Formula & Space group & Method & Density ρ [g cm⁻³] & Energy above the convex hull of competing phases [meV per atom] & Cohesive energy [eV atom⁻¹] \\
\hline
LiScGeO4 & Pnma & r2SCAN & 3.95 & 5 & 5.67 \\